Simulation summary

Calculations on electrons in Ba(BF4)F (Pmn21) with r2SCAN + spin-orbit coupling yield a thermopower at 900 K for a doping level of 1e+18 cm⁻³ of -583 μV/K, a thermopower at 900 K for a doping level of 1e+19 cm⁻³ of -386 μV/K, a thermopower at 900 K for a doping level of 1e+20 cm⁻³ of -202 μV/K and a thermopower at 900 K for a doping level of 1e+21 cm⁻³ of -96 μV/K.
With HSE06 + spin-orbit coupling, we obtain for n-type carriers in triclinic Ti₄SnO₁₀ (P1̄) a thermopower at 900 K for a doping level of 1e+18 cm⁻³ of -753 μV/K, a thermopower at 900 K for a doping level of 1e+19 cm⁻³ of -555 μV/K, a thermopower at 900 K for a doping level of 1e+20 cm⁻³ of -359 μV/K and a thermopower at 900 K for a doping level of 1e+21 cm⁻³ of -181 μV/K.
Calculations on holes in orthorhombic BaZnS₂ (Pnma) with r2SCAN + spin-orbit coupling yield a thermopower at 900 K for a doping level of 1e+18 cm⁻³ of 678 μV/K, a thermopower at 900 K for a doping level of 1e+19 cm⁻³ of 480 μV/K, a thermopower at 900 K for a doping level of 1e+20 cm⁻³ of 285 μV/K and a thermopower at 900 K for a doping level of 1e+21 cm⁻³ of 115 μV/K.
Calculations on n-type carriers in monoclinic GaVO₄ (C2/m) with r2SCAN + spin-orbit coupling yield a thermopower at 900 K for a doping level of 1e+18 cm⁻³ of -860 μV/K, a thermopower at 900 K for a doping level of 1e+19 cm⁻³ of -662 μV/K, a thermopower at 900 K for a doping level of 1e+20 cm⁻³ of -463 μV/K and a thermopower at 900 K for a doping level of 1e+21 cm⁻³ of -263 μV/K.